Crystal & System & Method & Remark & Minimum migration energy for one hop [eV] & Insertion energy at the transition state of the easiest hop, with respect to bulk Zr [eV] \\
\hline
single interstitial Zr atom in a-TiN & relaxation started from the biggest holes in the network, averaged over sites & RPBE on r²SCAN geometries & the same calculation in r2SCAN missed its lab check; a learned potential made the glass; the glass settled further at some sites; single hops understate the barrier to diffusion & 2.09 & 1.04 \\